Calculated properties

r2SCAN+rVV10 run on MnNiV2O7 (C2, #5) (remark: not the ground state; doubtful: it includes the strain energy of another functional's geometry) finished: energy of mixing from Ni2V2O7 and Mn2V2O7 in the C2/m structure = -3.713 meV/atom